Simulation summary

COSe [R3m] / AFQMC / atomization energy per atom: 4.624 eV atom⁻¹
La2CCl2 [P-3m1] / rVV10 / elastic constant C13: 18.84 GPa / elastic constant C33: 38.09 GPa / elastic constant C44: 12.49 GPa / Poisson's ratio (Hill): 0.284
Sc3TiPd4 [I4/mmm], -2% equibiaxial strain in (001) / r²SCAN / length of lattice vector a: 4.536 angstrom / unit cell dimension c: 13.38 angstrom / volumetric mass density: 7.340 g/cm3 / average nearest-neighbor distance: 2.789 angstrom / shortest Pd nearest-neighbour distance: 2.766 angstrom / maximum distance from Pd to its first-shell neighbors: 3.523 angstrom
Ni2Cu3Au3 [P2/m] / PBEsol+DMFT / largest screened d-shell local moment in the paramagnetic phase: 0.394 μB / max. instantaneous d moment: 1.016 μB / quasiparticle mass enhancement factor m*/m_b: 2.074
Hf3Ta2WN6 [P3m1], under uniaxial strain of +3% in the [11-20] direction, other dimensions fixed / r²SCAN / average nearest-neighbor distance: 2.199 angstrom / shortest N nearest-neighbour distance: 2.168 angstrom / maximum distance from N to its first-shell neighbors: 2.363 angstrom
URh2Si2 [I4/mmm] / PBEsol+SOC / D(E) averaged from about 0.4 eV below to about 0.4 eV above E_F: 1.256 states/eV per atom / largest on-site spin moment: 1.262 μB / largest magnitude of the atomic orbital moment μ_L: 2.014 μB [experimental value: ordered moment 1.95 μB (ThCr2Si2 type, for U)]
TaNbVO6 [Cm], uud state / SOGGA / largest on-site spin moment: 2.401 μB / ΔE vs. the state converged from a ferromagnetic initial guess: 5.193 meV per V atom
Ca4SbAsBr2 [I-4m2] / PET-OMat-S (machine-learned potential) (remark: without LO-TO splitting) / ω_max(Γ): 210 cm-1